Calculated properties

Cs2Cu2MgBr6 in C2/m
functional: r2SCAN+rVV10
mean Bader basin volume (Cs): 38.0 Å³
mean Bader basin volume (Cu): 15.3 Å³
mean Bader basin volume (Mg): 6.0 Å³
mean Bader basin volume (Br): 36.3 Å³

C26H18Br2Cl2CuN4O6S2 in P-1
functional: r2SCAN+rVV10
mean Bader basin volume (N): 12.1 Å³
mean Bader basin volume (H): 5.7 Å³
mean Bader basin volume (Cu): 11.0 Å³
mean Bader basin volume (C): 10.2 Å³
mean Bader basin volume (O): 17.2 Å³
mean Bader basin volume (S): 6.1 Å³

Zr4Rh7Ge6 in Im-3m
functional: DFT-r2SCAN
mean Bader basin volume (Zr): 13.3 Å³
mean Bader basin volume (Rh): 17.5 Å³
mean Bader basin volume (Ge): 15.9 Å³

La3CuAl in C2/m
functional: DFT-r2SCAN
mean Bader basin volume (La): 27.9 Å³
mean Bader basin volume (Cu): 26.2 Å³
mean Bader basin volume (Al): 30.9 Å³

Heusler Ru2NbAl
functional: DFT-r2SCAN
mean Bader basin volume (Ru): 19.9 Å³
mean Bader basin volume (Nb): 12.2 Å³
mean Bader basin volume (Al): 6.2 Å³

Y6P3TeS2 in C2/m
functional: DFT-r2SCAN
mean Bader basin volume (Y): 15.5 Å³
mean Bader basin volume (P): 30.7 Å³
mean Bader basin volume (Te): 37.0 Å³
mean Bader basin volume (S): 29.7 Å³

K2Cu2HgBr6 in C2/m
functional: r2SCAN+rVV10
mean Bader basin volume (K): 23.5 Å³
mean Bader basin volume (Cu): 16.1 Å³
mean Bader basin volume (Hg): 22.1 Å³
mean Bader basin volume (Br): 37.6 Å³

CaRhPN in P4/nmm
functional: DFT-r2SCAN
mean Bader basin volume (Ca): 12.8 Å³
mean Bader basin volume (Rh): 16.5 Å³
mean Bader basin volume (P): 11.7 Å³
mean Bader basin volume (N): 18.6 Å³

Mn5Te8 in P-3m1
functional: r2SCAN+rVV10
mean Bader basin volume (Mn): 12.7 Å³
mean Bader basin volume (Te): 34.4 Å³

ZnSnBr4 in C2/c
functional: r2SCAN+rVV10
mean Bader basin volume (Zn): 13.6 Å³
mean Bader basin volume (Sn): 25.8 Å³
mean Bader basin volume (Br): 37.7 Å³

Ti(SO4)2 in C2/m
functional: r2SCAN+rVV10
mean Bader basin volume (Ti): 7.2 Å³
mean Bader basin volume (S): 3.6 Å³
mean Bader basin volume (O): 15.3 Å³

Y2Ag2In3 in C2/m
functional: DFT-r2SCAN
mean Bader basin volume (Y): 18.1 Å³
mean Bader basin volume (Ag): 25.2 Å³
mean Bader basin volume (In): 25.8 Å³

Rb4Zr6CCl18 in C2/m
functional: r2SCAN+rVV10
mean Bader basin volume (Rb): 28.3 Å³
mean Bader basin volume (Zr): 12.8 Å³
mean Bader basin volume (C): 15.7 Å³
mean Bader basin volume (Cl): 31.4 Å³

La2FeAgN in P4/mmm
functional: DFT-r2SCAN
mean Bader basin volume (La): 22.7 Å³
mean Bader basin volume (Fe): 17.9 Å³
mean Bader basin volume (Ag): 29.0 Å³
mean Bader basin volume (N): 13.1 Å³

Co6Ge2B in Amm2
functional: DFT-r2SCAN
mean Bader basin volume (Co): 10.5 Å³
mean Bader basin volume (Ge): 12.9 Å³
mean Bader basin volume (B): 7.4 Å³

NaInGaI3 in P2_1/m
functional: r2SCAN+rVV10
mean Bader basin volume (Na): 10.1 Å³
mean Bader basin volume (In): 30.0 Å³
mean Bader basin volume (Ga): 20.8 Å³
mean Bader basin volume (I): 49.3 Å³